Compound, Space group, Method, Remark, Result
MnInSn2Se4, P2/m, r2SCAN+rVV10, -, net magnetic moment 0.00 μB per atom
RbTbMo2O8, #164, r²SCAN, 4f levels left out, energy above hull 25 meV/atom; density 3.91 g/cm³
Pd7AlGe2, #139, r²SCAN, -, field gradient Vzz (Al) -0.42 ×10²¹ V/m²; field gradient's asymmetry (Al) 0.00; quadrupole coupling size (Al) 1.49 MHz; highest NQR line (Al) 0.448 MHz; field gradient Vzz (Ge) -0.92 ×10²¹ V/m²; field gradient's asymmetry (Ge) 0.00
Y4PdPS2, P2/m, r²SCAN, -, mean Bader basin volume (Y) 15.4 Å³; mean Bader basin volume (Pd) 31.4 Å³; mean Bader basin volume (P) 30.4 Å³; mean Bader basin volume (S) 27.9 Å³
Mn2CoSb, #44, r²SCAN, -, mean Bader charge (Mn) 0.43 e; mean Bader charge (Co) -0.21 e; mean Bader charge (Sb) -0.65 e
MnAgAuGa, #115, r²SCAN, -, density 10.9 g/cm³
Rb2LiNbTe4, #70, r2SCAN+rVV10, -, formation energy -0.92 eV per atom
La3Pd2Au, #167, r²SCAN, -, computed band gap 0.00 eV
NaH3As2O7, #12, r²SCAN, -, mean Bader charge (Na) 0.90 e; mean Bader charge (H) 0.64 e; mean Bader charge (As) 2.87 e; mean Bader charge (O) -1.22 e
MnFeIr4Ga2, P4/mmm, r²SCAN, -, shear modulus 107 GPa; Young's modulus 280 GPa; Poisson ratio 0.31; density 15.4 g/cm³; hydrostatic bulk modulus 248 GPa; universal anisotropy index 0.45
Sr2AsH, #14, r2SCAN+rVV10, -, volume 25.7 Å³ per atom
MgSO3, #62, r²SCAN, -, "electrons per atom (filled shells, S 3p) 2.1; band centre from the valence band top (filled shells, S 3p) -5.38 eV; electrons per atom (filled shells, O 2p) 5.0; band centre from the valence band top (filled shells, O 2p) -3.42 eV"